Ta(HN(CH3)2)(N(CH3)2)(NH2) adsorbed on N-terminated ε-TaN(10-11) by rev-vdW-DF2 → shortest Ta–N bond length between adsorbate and surface 2.15 Å, minimum Ta(ads)-Ta(surf) bond distance 2.72 Å, shortest N–Ta bond length between adsorbate and surface 2.22 Å, maximum Ta-N bond length within the adsorbate 2.32 Å, intra-adsorbate C–N bond length 1.48 Å